rhombohedral ordered Sn0.3Si0.7 in R3m, -1% isotropic strain within the (0001) plane / PET-OMAD-S (machine-learned potential) / ΔE vs. the undeformed cell 2.087 meV atom⁻¹ / ⟨σ_∥⟩ (tension positive) -1.409 GPa
monoclinic Hf2ZrS6 in C2/m, -3% isotropic strain within the (001) plane / PBE+D3(BJ) / ΔE vs. the undeformed cell 13.35 meV atom⁻¹ / ⟨σ_∥⟩ (tension positive) -3.508 GPa
BiSb5Se3Te6, 2D form, uniaxially strained by +1.5% along a shortest lattice vector / CHGNet 0.3.0 (machine-learned potential) / ΔE vs. the undeformed cell 0.252 meV atom⁻¹ / uniaxial stress (tension positive) 0.180 N/m
hexagonal SrCuSb in P63/mmc, under uniaxial strain of +2% in the [0001] direction / revPBE / ΔE vs. the undeformed cell 1.990 meV atom⁻¹ / uniaxial stress (+ tensile, − compressive) 1.059 GPa
rhombohedral LiMnS2 in R-3m, (10-10) in-plane biaxial strain of -2.25%, no out-of-plane cell relaxation / PET-OMat-S (machine-learned potential) (remark: not the ground state) / ΔE vs. the undeformed cell 5.907 meV atom⁻¹ / ⟨σ_∥⟩ (tension positive) -2.689 GPa
orthorhombic Mn2Fe3Co3 in Pmm2, under uniaxial strain of +1.2% in the [100] direction / MEAM (force field) / ΔE vs. the undeformed cell 0.835 meV atom⁻¹ / uniaxial stress (+ tensile, − compressive) 1.827 GPa
rhombohedral TiHfCN in R3m, uniaxial [1-100] strain of +3.6%, laterally clamped / MACE-MPA-0 (machine-learned potential) / ΔE vs. the undeformed cell 20.41 meV atom⁻¹ / uniaxial stress (+ tensile, − compressive) 15.99 GPa
Pb5SSe4 in I4/mmm, -2.25% biaxial strain in the (110) plane / GFN1-xTB (tight binding) / ΔE vs. the undeformed cell 25.65 meV atom⁻¹ / ⟨σ_∥⟩ (tension positive) -7.557 GPa
4H-germanium, +3% isotropic strain within the (0001) plane / PET-OMat-S (machine-learned potential) / ΔE vs. the undeformed cell 17.23 meV atom⁻¹ / ⟨σ_∥⟩ (tension positive) 3.633 GPa
tetragonal KLaSn2O6 in P4/mmm, +1.6% isotropic strain within the (001) plane / DFT (PBEsol) / ΔE vs. the undeformed cell 6.423 meV atom⁻¹ / ⟨σ_∥⟩ (tension positive) 4.707 GPa
tetragonal Co4NiSi10 in I4/mmm, (110) in-plane biaxial strain of -3%, no out-of-plane cell relaxation / PET-OMat-S (machine-learned potential) / ΔE vs. the undeformed cell 31.69 meV atom⁻¹ / ⟨σ_∥⟩ (tension positive) -13.53 GPa
trigonal ordered Ge0.75Si0.25 in P-3m1, +1% isotropic strain within the (11-20) plane / GFN1-xTB (tight binding) / ΔE vs. the undeformed cell 1.965 meV atom⁻¹ / ⟨σ_∥⟩ (tension positive) 1.312 GPa
VWSi4 in C2/m, +3% uniaxial strain along [010] / SevenNet-0 (machine-learned potential) / ΔE vs. the undeformed cell 5.826 meV atom⁻¹ / uniaxial stress (+ tensile, − compressive) 4.609 GPa
orthorhombic In5PAs2Sb2 in Imm2, -1.5% isotropic strain within the (001) plane / DFT (PBE) / ΔE vs. the undeformed cell 2.976 meV atom⁻¹ / ⟨σ_∥⟩ (tension positive) -1.018 GPa
trigonal ordered Mg0.5Zn0.5O in P3m1, under uniaxial strain of -1% in the [0001] direction / PET-OMAD-S+D3(BJ) (machine-learned potential) / ΔE vs. the undeformed cell 0.303 meV atom⁻¹ / uniaxial stress (+ tensile, − compressive) -0.840 GPa
trigonal TiO2 (titanium dioxide) in P3221, +0.8% isotropic strain within the (0001) plane / DFT (r2SCAN) / ΔE vs. the undeformed cell 0.548 meV atom⁻¹ / ⟨σ_∥⟩ (tension positive) 0.564 GPa